Calculated properties

the reaction CHNH* → CH* + NH* on Al-terminated Ni2Al3(10-11)
functional: rev-vdW-DF2
remark: this method missed its lab check
reaction barrier measured from the adsorbed reactant: 1.41 eV

interstitial O in amorphous In-Ga-Zn oxide (In:Ga:Zn = 1:4:1), mean over sites
functional: HISS + transition-state theory with r²SCAN prefactors
remark: a learned potential made the glass; not checked against measurements; it may sooner change its charge at most sites; a lower hop is often missed
log10 of the per-second rate at which the O–O bond moves to another pair of O by its lowest-barrier path, charge state 0, at 100 °C: -10.1
log10 of the per-second rate at which the O–O bond moves to another pair of O by its lowest-barrier path, charge state 0, at 250 °C: -3.4
log10 of the per-second rate at which the O–O bond moves to another pair of O by its lowest-barrier path, charge state 0, at 400 °C: 0.2

dissociation step [Fe(C₂HO₄)(H₂O)₄]⁺ = [Fe(C₂O₄)(H₂O)₄] + H⁺ (aqueous), ligand, in any protonation state: oxalate
functional: PBE0-D3(BJ)/SMD//B3LYP-D4 with 12 explicit outer waters
remark: the same calculation in ωB97M-V/SMD missed its lab check; the method's mean absolute error on like measurements is 2.2 log units
acid dissociation constant (pKa) at 25 °C: -0.5

one Sr atom on free-standing monolayer 1T-PtSe2 with two Se vacancies, one in each face and as close as they can be
functional: r²SCAN+rVV10
remark: not checked against measurements; leaving the opening costs more
through-sheet diffusion barrier from where the atom lands: 1.61 eV

WO(CH₃)Cl₃ + Al(CH₃)₃ → WO(CH₃)₂Cl₂ + Al(CH₃)₂Cl (gas-phase ligand exchange)
functional: PW6B95-D3(BJ) on a saddle from the learned potential OrbMol-v2
remark: not checked against measurements; DFT didn't confirm this saddle
ΔEel(separated reactants → TS) for step 1 of 2 on the singlet potential energy surface: -39.4 kJ/mol

TaC(100)-supported Sn_6 cluster (bare support), lowest-energy isomer identified, without surface reaction
functional: r²SCAN+rVV10
remark: this method missed its lab check; a larger cell may hold a lower, longer shape
energy gain per atom on clustering of isolated adatoms (positive if clustering is favourable): -0.01 eV
detachment energy of one atom to an isolated adatom: -0.03 eV
binding energy per atom relative to free atoms (positive = bound): 3.68 eV
binding energy relative to separate adsorbed clusters of 4 and 2 atoms (positive if bound): -0.12 eV
binding energy relative to separate adsorbed clusters of 3 and 3 atoms (positive if bound): -0.18 eV

the reaction Ir(C2H4)2(Cp)* → Ir(C2H4)(Cp)* + C2H4* on Ir(211) precovered with 4.4 CO per nm², 1.82 nm² cell
functional: optB88-vdW//rev-vdW-DF2
remark: the same calculation in rev-vdW-DF2 missed its lab check on clean surfaces' barriers; the barrier may be far too high, as the path may not begin at the reactant's lowest pose; the clean surface was searched harder than the layer; the clean surface's cell may differ in width; the clean surface's value is doubtful
transition-state destabilisation relative to the clean surface, both energies referenced to the gas (positive = less stable): 1.77 eV

β-Ga2O3 in C2/m, Au on Ga's site, charge -1, spin 1/2, on the Ga site with 6 O at a mean 2.00 Å, about C1 symmetry, nucleus: Ga with 4 O at 1.80 to 1.86 Å, 3.38 Å from the atom with the most spin
functional: DD-PBE0 on HSE06 geometries
⁶⁹Ga quadrupolar coupling constant CQ: 21.2 MHz
Voronoi spin population of the atom: 0.004 electrons

perovskite BaZrO₃ with 1 La and 1 K for Ba per 8 formula units, lowest-energy arrangement among those sampled, no residual stress, space group P4̄m2, pseudocubic axes a ≤ b ≤ c, single domain, 0 K, constant-strain conditions
functional: PBEsol
remark: the same calculation in r2SCAN+rVV10 missed its lab check; a very soft mode makes the permittivity uncertain along one axis
isotropic average of the static dielectric tensor: 53.5
static dielectric constant along a: 53.8
static relative permittivity along the b axis: 53.8
total (ionic + electronic) dielectric constant in the c direction: 53.0

NiCp(NO) adsorbed on Ni-terminated δ-Ni2Si(100) (axes b < a < c) precovered with 5.7 CH3 per nm², slab cell with a surface area of 1.05 nm²
functional: rev-vdW-DF2
remark: the layer rearranges into a higher form than its reference, and a lower one may exist
shortest Ni-Ni bond length at the adsorbate/surface interface: 2.36 Å
shortest Ni–Si bond length between adsorbate and surface: 2.47 Å
shortest C–Ni bond length between adsorbate and surface: 2.11 Å
shortest N–Ni bond length between adsorbate and surface: 1.77 Å
length of the longest Ni-C bond within the adsorbed species: 2.25 Å
r_max(C–C), adsorbate-internal bonds: 1.45 Å

amorphous In-Zn oxide (In:Zn = 1:5), Zn atom (bonded to 3 O; to 4 O without the defect; 1.80 Å from the defect) at an O vacancy (charge 0; the missing O was bonded to 4 Zn; nearest metals Zn at 1.7 Å, Zn at 1.8 Å, Zn at 1.9 Å, Zn at 2.1 Å and Zn at 3.2 Å)
functional: LAK on r²SCAN geometries
remark: such values missed their lab check; a learned potential made the glass; it may ionize in a larger cell
C_Q(⁶⁷Zn): -8.6 MHz

the reaction Rh(CH2CHCH2)(CO)* → Rh(CO)* + CH2CHCH2* on Rh(100)
functional: r²SCAN+rVV10//rev-vdW-DF2
remark: the same calculation in rev-vdW-DF2 missed its lab check
reaction barrier measured from the adsorbed reactant: 0.23 eV

amorphous In-Ga-Zn oxide (In:Ga:Zn = 3:1:1), O atom (bonded to 2 In and 2 Ga; 3.96 Å from the defect) at interstitial H (charge -1; as a hydroxyl; nearest metals Zn at 2.6 Å, In at 2.9 Å, In at 2.9 Å, Ga at 3.0 Å and In at 3.1 Å)
functional: r2SCAN
remark: such values missed their lab check; a learned potential made the glass; it may ionize in a larger cell; metals trap two of the electrons, and in HSE06 such forms are almost never as stable as charge +1
¹⁷O quadrupolar coupling constant C_Q: 1.62 MHz
quadrupolar asymmetry: 0.78

elementary step Al(CH₃)F* + * → AlF* + CH₃* on Al-terminated NiAl(100)
functional: harmonic transition-state theory on r²SCAN+rVV10//rev-vdW-DF2
remark: the same calculation in rev-vdW-DF2 missed its lab check on barriers
log10(k1/s⁻¹), forward step, T = 200 °C: 5.3
log10(k1/s⁻¹), forward step, T = 300 °C: 6.5
log10(k1/s⁻¹), forward step, T = 400 °C: 7.4
log₁₀(k_−1/s⁻¹), reverse step, per site with θ = 1 for each reacting adsorbate, T = 300 °C: 4.1

non-crystalline Ga-Zn oxide of metal composition Ga:Zn = 1:5, O atom (bonded to 4 Zn; 3.22 Å from the defect) at an O vacancy (charge 0; the missing O was bonded to 1 Ga and 3 Zn; nearest metals Zn at 1.5 Å, Zn at 1.6 Å, Zn at 1.6 Å, Ga at 2.6 Å and Zn at 3.2 Å)
functional: r2SCAN
remark: not checked against measurements; a learned potential made the glass; with the core hole its sign may differ
initial-state ΔBE(O 1s) vs. the O mean in the defect-free film: -0.14 eV
defect-induced initial-state shift in the O 1s binding energy of the same atom: -0.18 eV

YAG (Al₅Y₃O₁₂) in Ia3̄d, No. 230, Ca substituting for Al, lattice site of multiplicity 16 and Wyckoff letter a, bonded to 6 O, bond lengths averaging 1.92 Å
functional: r2SCAN
number of unpaired electrons in the +1 charge state: 0.0
number of unpaired electrons in the 0 charge state: 1
number of unpaired electrons in the -1 charge state: 0.0